{"formula": "Ti-Ta-W compound TiTaW2", "sg": "Cmm2, #35", "xc": "PBE", "remark": "doubtful: it includes the strain energy of another functional's geometry", "heat of formation [eV atom⁻¹]": 0.0}
{"formula": "AuIP2", "sg": "Pmma, #51", "xc": "r2SCAN", "remark": "doubtful: it includes the strain energy of another functional's geometry", "heat of formation [eV atom⁻¹]": 0.1}
{"formula": "MoS3Se5Ta3", "case": "two-dimensional crystal", "xc": "r2SCAN", "remark": "doubtful: it includes the strain energy of another functional's geometry", "heat of formation [eV atom⁻¹]": -1.0}
{"formula": "gallium aluminum nitride GaAlN2", "sg": "P3m1, #156", "xc": "SCAN", "remark": "doubtful: it includes the strain energy of another functional's geometry", "heat of formation [eV atom⁻¹]": -1.2}